EtSH adsorbed on bare Ge(100), with buckled dimers (p(2×2)), coverage 0.78 per nm², intact | r2SCAN+rVV10 | shortest adsorbate–surface S–Ge distance 2.45 Å | largest S-H bond length change upon adsorption 0.015 Å